DFT results

compound & case & functional & mean length of its Ge–Si bonds with the surface prior to the kick [angstrom] \\
\hline
clean Si0.5Ge0.5(100) with the p(2×2) buckled-dimer reconstruction & recoil ejection of Ge from the surface, PKA: Ge with 3 Ge–Si bonds to the surface, depth from topmost atom: 0.05 Å, direction: outward normal, cell: 1.22 nm², temperature: 0 K & r2SCAN & 2.47 \\